Simulation summary

r²SCAN+U+rVV10 shifted to the HSE06 gap run on KHgCoCl6 (C2) finished: refractive index at long wavelengths = 1.79, electronic permittivity = 3.19, refractive index at 589 nm = 1.91, birefringence at long wavelengths = 0.217, birefringence at 589 nm = 0.274, onset of direct absorption at 1 per μm = 2.49 eV
r²SCAN shifted to the HSE06 gap run on CaCTeO5 (Pbca) finished: refractive index at long wavelengths = 1.87, electronic permittivity = 3.49, refractive index at 589 nm = 1.90, birefringence at long wavelengths = 0.090, birefringence at 589 nm = 0.098, Abbe number = 37; vs observed: refractive index = 1.85 (mroseite, at 589 nm, middle principal value)